Simulation summary

Q: What does LAK on r2SCAN geometries give for a Ga atom (with a share of the trapped electrons; neighbours O at 1.85, 1.90 and 1.95 Å; nearest metal Ga at 2.44 Å; 1.77 Å from the defect) at an O vacancy (charge 0; the missing O was bonded to 2 In and 2 Ga; nearest metals Ga at 1.7 Å, Ga at 1.8 Å, In at 2.0 Å, In at 2.4 Å and In at 3.5 Å) in amorphous In-Ga-Zn oxide (In:Ga:Zn = 3:2:1) (remark: such values missed their lab check; a learned potential made the glass; includes a lasting rearrangement of the glass; the sign means little, as η is near 1)?
A: The ⁷¹Ga quadrupole coupling C_Q (eQV_zz/h) is 19.1 MHz and the EFG asymmetry parameter η is 0.80.

Q: What does r2SCAN meta-GGA give for an extra Li atom in amorphous TiN (relaxed from the largest voids, mean over sites) (remark: not checked against measurements; a learned potential made the glass; the glass settled further at some sites; an estimate, as the glass settled further at some sites)?
A: The incorporation energy with respect to bulk Li is -0.42 eV.

Q: What does HSE06 on r2SCAN geometries give for an O atom (bonded to 2 In and 1 Zn; 2.43 Å from the defect) at interstitial H (charge -1; as H on metal; nearest metals Zn at 1.6 Å, Zn at 1.9 Å, In at 2.2 Å, Zn at 3.0 Å and In at 3.4 Å) in a-In-Zn-O (cation ratio In:Zn = 1:2) (remark: such values missed their lab check; a learned potential made the glass; usually not the lowest form at this charge)?
A: The ¹⁷O quadrupolar coupling constant C_Q is 4.91 MHz.

Task: estimate the r2SCAN meta-GGA result for calcium substituting for nickel (CaNi) in Ni2Al3 (P-3m1, trigonal) (remark: not checked against measurements).
Answer: defect formation energy of dissolved Ca, chemical potentials fixed by bulk Ca and bulk Ni 4.82 eV